First-principles data

crystal & space group & case & theory & remark & result & experiment \\
\hline
barium monoferrite (BaFe₂S₄) & - & under biaxial strain of +2.4% in the (001) plane, other dimensions fixed & r2SCAN & - & hole mass (harmonic mean over directions) 2.243 m_e; largest spin moment on one atom 3.274 μB; mean in-plane stress, positive in tension 1.657 GPa & - \\
CSn3O8 & R3m & - & r2SCAN & - & hole mass (harmonic mean over directions) 4.286 m_e & - \\
titanium dioxide (TiO₂) & No. 180 & - & TPSS & doubtful & hole mass (harmonic mean over directions) 1.716 m_e & TiO2 (anatase, I41/amd): hole mass 0.8 m_e \\
CdPb₃O₄ & No. 99 & - & PBE+D3(BJ) & - & hole mass (harmonic mean over directions) 0.866 m_e & - \\
ordered Mg₀.₅Zn₀.₅O & No. 115 & -1.2% biaxial strain parallel to (001) & GLLB-SC & - & hole mass (harmonic mean over directions) 1.043 m_e & - \\
La2In2N3F3 & Pm & - & r2SCAN & doubtful & hole mass (harmonic mean over directions) 2.485 m_e & - \\
KNaNiF₄ & No. 107 & - & PW91 & - & hole mass (harmonic mean over directions) 1.248 m_e; largest spin moment on one atom 1.689 μB & - \\
Ge₅HfN₈ & No. 6 & - & PBE & doubtful & hole mass (harmonic mean over directions) 1.631 m_e & - \\